Calculated properties

r2SCAN+rVV10 predicts that the band of the In-F stretch of F bonded to two In (4 modes per cell) on fluorinated bixbyite In2O3(111), with 10.1 F per nm² (1.8 nm² cell) (remark: such values missed their lab check in r2SCAN+rVV10; one of several forms of this termination; noisy force constants; less sure, as it couples to atoms that were held) has an intensity-weighted harmonic frequency ΣI_iω_i/ΣI_i of 432 cm^-1.

transition-state theory on rev-vdW-DF2//r2SCAN+rVV10 gives the reaction Sb (adatom) + Si (top layer) → Sb (top layer) + Si (adatom) (an adatom's exchange into the top layer) on clean Si(001)-(2×1) surface (2.36 nm² cell) (remark: not checked against measurements; a bare dimer is flat rather than buckled in some state; its electronic state is in doubt; other bonds change too) a log10 of the rate constant in s⁻¹ at 400 °C of 2.3, a log10 of the rate constant in s⁻¹ at 600 °C of 4.8, a log10 of the rate constant in s⁻¹ at 800 °C of 6.4 and a log10 of the rate constant in s⁻¹ at 1000 °C of 7.5.

ωB97X-D3(BJ) predicts that gaseous CHClI2⁻ (doublet, in loosely held pieces, anion of: chlorodiiodomethane) has a zero-point energy EZP of 0.415 eV, a harmonic frequency of the softest vibrational mode of 17 cm^-1 and a highest harmonic vibrational frequency of 3062 cm^-1.

rev-vdW-DF2 predicts that the reaction Ru(OH)* → RuO* + H* on Ru/Si-terminated CsCl-type RuSi(110) (remark: this method missed its lab check) has an ETS − EIS, with the adsorbed reactant as initial state of 1.41 eV.

HSE06 (partly with r2SCAN force constants) + T-matrix and Boltzmann transport predicts that the point defect W(Sn) in rutile tin dioxide (space group #136) (charge +2, no free-carrier scattering, 1e20 defects/cm³) (remark: the same calculation in r2SCAN missed its lab check on dopants that give free carriers; the defect's scattering is probably a little low; the change in the bonds probably reaches beyond the atoms calculated) has a 300 K lattice thermal conductivity k⊥c of 28.5 W/(m·K) and a lattice thermal conductivity along the c axis at room temperature of 41.3 W/(m·K).

B2GP-PLYP-D3(BJ)//ωB97X-D3(BJ) predicts that the gas-phase dissociation NH2OH → H2NO + H (parent molecule: hydroxylamine) (remark: not checked against measurements) has a BDE(0 K) of 3.09 eV.

B2GP-PLYP-D3(BJ)//ωB97X-D3(BJ) gives the reaction GeHBr(g) + e⁻ → GeBr(g) + H⁻(g) (remark: not checked against measurements) a thermodynamic energy threshold E_thr at 0 K of 2.17 eV.

scalar-relativistic PBE0 predicts that a neutral Ru atom interacting with a neutral La atom in vacuum (lowest electronic state found, spin-unrestricted) (remark: unlike r2SCAN's) has a net unpaired electron count at an internuclear distance of 0.7 Å of 3.

r2SCAN ΔSCF on r2SCAN+rVV10 geometries gives a C atom (in C2H6NSn; bonded to 3 H and N; one of 2 alike) of the adsorbed product of the step O-H* + (O)2Sn(NMe2)2* → (O)3Sn(NMe2)* + HNMe2 (earlier: Sn(NMe2)4 binds at O-H and loses NMe2 as HNMe2, then the grafted group loses NMe2 as HNMe2 to another O-H) on a-SiO2 (4.1 OH/nm²) (coverage 0.69 per nm²) (remark: its lab check passed, but had no case like this; one small patch, and a learned potential made the glass; the surface is metastable, as it has a lower form; the product may have lower forms) a C 1s core ionization energy (relative to the vacuum level of the surface with no adsorbate, calibrated using one experimental peak) of 291.31 eV.

HSE predicts that an O atom (bonded to 3 Hf at 2.00 to 2.10 Å; 5.9 Å into the amorphous HfO2 from the interface) in a stack of HfO2 on In-terminated InAs(001) (remark: one small model of the interface) has a ground-state O partial charge from intrinsic atomic orbitals of -0.75 e.

a collision-limit estimate on ωB97M-V//PBE0-D3(BJ) predicts that the gas-phase reaction PtF3 → PtF2 + F (remark: not checked against measurements; spin-orbit coupling is treated only roughly) has a log10 of the upper-bound first-order rate constant (s⁻¹) in the high-pressure limit at 200 °C of -9.2, a log10 of the upper-bound first-order rate constant (s⁻¹) in the high-pressure limit at 300 °C of -4.9 and a log10 of the upper-bound first-order rate constant (s⁻¹) in the high-pressure limit at 400 °C of -1.9.

scalar-relativistic r2SCAN gives a neutral Ne atom interacting with a neutral Sn atom in vacuum (lowest electronic state found, positive if the Sn end is positive) a μ(R = 1.8 Å) of -2.36 D, a μ(R = 2 Å) of -1.78 D, a μ(R = 2.2 Å) of -1.29 D, a μ(R = 2.4 Å) of -0.90 D, a μ(R = 2.6 Å) of -0.60 D and a μ(R = 2.8 Å) of -0.40 D.

PBEsol on r2SCAN geometries predicts that the point defect Cu(i) in trigonal diniobium nitride (space group #162) (remark: not checked against measurements) has a solution energy of Cu relative to bulk Cu of 4.10 eV.

r2SCAN with semicore states predicts that a Ga atom (bonded to 6 O at 1.93 to 2.08 Å) in amorphous In-Ga-O with In:Ga = 1:1 (defect-free, quenched sample 1) (remark: such values missed their lab check; a learned potential made the glass) has a NQCC C_Q for Ga-71 of -14.8 MHz.

r²SCAN predicts that N at the (11-22)[1-100] symmetric tilt grain boundary in hcp Ru (interstitial, 1.06 solute atoms per nm²) has a shortest nitrogen-ruthenium distance of 1.90 Å, a Bader charge of the N solute of -1.07 e and a normal expansion relative to the clean grain boundary of 0.05 Å.

ωB97X-D3(BJ) gives the insertion reaction CuI + SiH2 → Cu(SiH2I) in the gas phase a net atomic charge of Cu in the product from Hirshfeld population analysis of 0.26 e and a net atomic charge of Si in the product from Hirshfeld population analysis of 0.03 e.

r2SCAN+rVV10 gives an m-ZrO2 (111) slab in vacuum (P21/c, 5 cation layers) (with 1 NH3 taken up on each face per 49 Å² cell) (remark: not checked against measurements) an average bond length of 4-fold coordinated surface O of 2.22 Å and an average Bader charge of 4-fold coordinated surface O of -1.35 e.

r2SCAN+rVV10 predicts that CH4 adsorbed on bare monoclinic HfO2(-111) (coverage 0.76 per nm², intact) has a surface deformation energy of 0.02 eV, an adsorbate distortion energy of 0.02 eV, an interaction energy (E_int) of the distorted fragments, adsorbate and surface of -0.35 eV, an E_ads,nl (nonlocal dispersion part of the adsorption energy) of -0.14 eV, a change in vibrational zero-point energy (ZPE) due to adsorption of 0.04 eV and a highest harmonic ν̃ of the adsorbate of 3151 cm^-1.

LAK with a full core hole on r2SCAN geometries gives an O atom (neighbours Zn at 2.05 Å (which has 4 O), In at 2.14 Å (5 O), In at 2.17 Å (6 O), In at 2.27 Å (5 O); 2.54 Å from the defect) at an O vacancy (charge 0; the missing O was bonded to 3 In and 1 Zn; nearest metals In at 1.7 Å, In at 2.1 Å, Zn at 2.4 Å, In at 2.7 Å and Zn at 3.1 Å) in amorphous In-Ga-Zn oxide (In:Ga:Zn = 4:2:3) (1 eV broadening, energy scale calibrated to ZnO's measured peak) (remark: not checked against measurements; a learned potential made the glass; it may ionize in a larger cell) a maximum cross-section σ_max of the 1st of 3 O K-edge absorption peaks of 1.05 Mb, a maximum cross-section σ_max of O K-edge absorption peak 2 of 3 of 0.56 Mb and a maximum cross-section of the 3rd of 3 peaks in the O K-edge absorption spectrum of 0.58 Mb.

LAK on r2SCAN geometries predicts that a Zn atom (neighbours O at 1.95, 1.99, 2.00 and 2.05 Å; H at 1.69 Å; nearest metal Zn at 2.96 Å; 1.69 Å from the defect) at interstitial H (charge 0; as H on metal; nearest metals Zn at 1.7 Å, In at 2.0 Å, Zn at 3.1 Å, In at 3.2 Å and Ga at 3.3 Å) in amorphous In-Ga-Zn oxide (In:Ga:Zn = 2:1:2) (remark: a learned potential made the glass; the structure isn't a minimum in HSE06; this form is never the stable one in HSE06) has an atomic s spin population ρs in the PAW sphere of -0.013 electrons, an α minus β p-electron population in the atom's PAW sphere of -0.015 electrons and a local d spin magnetization in the PAW sphere of 0.117 electrons.

HSE06 on r2SCAN geometries gives a Zn atom (bonded to 4 O; 3.76 Å from the defect) at an O vacancy (charge +2; the missing O was bonded to 2 In and 1 Ga; nearest metals In at 2.0 Å, In at 2.2 Å, Ga at 2.3 Å, In at 3.6 Å and Zn at 3.8 Å) in amorphous In-Ga-Zn oxide (In:Ga:Zn = 10:1:1) (remark: such values missed their lab check; a learned potential made the glass; includes a lasting rearrangement of the glass) a zinc-67 quadrupolar coupling C_Q of 26.9 MHz.

scalar-relativistic ωB97M-V predicts that a neutral Na atom interacting with a neutral Ni atom in vacuum (lowest electronic state found, relative to the separate atoms) (remark: not checked against measurements) has a pair interaction energy at an interatomic distance of 1 Å of 47.60 eV, a pair interaction energy at an interatomic distance of 1.1 Å of 28.90 eV, a pair interaction energy at an interatomic distance of 1.2 Å of 17.75 eV, a pair interaction energy at an interatomic distance of 1.3 Å of 11.08 eV, a pair interaction energy at an interatomic distance of 1.4 Å of 7.021 eV and a pair interaction energy at an interatomic distance of 1.5 Å of 4.465 eV.

PBEsol on HSE06 geometries gives the point defect N(Si) in β-silicon nitride (charge 0, spin 1/2, about C1 symmetry, nucleus: N with 1 N at 1.41 Å and 2 Si at 1.79 to 1.82 Å, 1.41 Å from the atom with the most spin) an isotropic part of the nitrogen-14 hyperfine tensor of 3.57 MHz, a ¹⁴N anisotropic hyperfine constant b (A∥ = a + 2b) of 7.51 MHz, a ¹⁴N nuclear quadrupole coupling constant of 5.24 MHz and a N↑ − N↓ in the atom's Voronoi cell of 0.141 electrons.

r2SCAN-D4/SMD//B3LYP-D4 gives the Ge–H oxidation reaction between the germanium model cluster GeH(GeH3)2-H and H2O2 in water (no further explicit waters, etchant at 1 mol/L, one-step oxidation) (remark: this method missed its lab check; a closed shell was kept, though an open one is lower) a Gibbs energy of the transition state relative to the separated reactants (Ge-O forms, H-O forms, Ge-H breaks, O-O breaks and H transfer, 25 °C) of 85.5 kJ/mol.